Simulation summary

With DFT (r2SCAN), we obtain for an In atom (bonded to 5 O at 2.03 to 2.18 Å) in amorphous indium gallium oxide with an atomic In:Ga ratio of 2:1 (defect-free, quenched sample 4) (remark: such values missed their lab check, which had only other elements; a learned potential made the glass) a nuclear quadrupole interaction constant C_Q(¹¹⁵In) of -222 MHz and an asymmetry parameter η of the electric field gradient tensor of 0.51.